DFT results

Formula, Functional, Energy relative to the initial configuration [eV]
"Si: silicon with 1 Li and 1 H added, and 1 Si removed, in charge state −2, structure 27f4e6", PBEsol, -0.64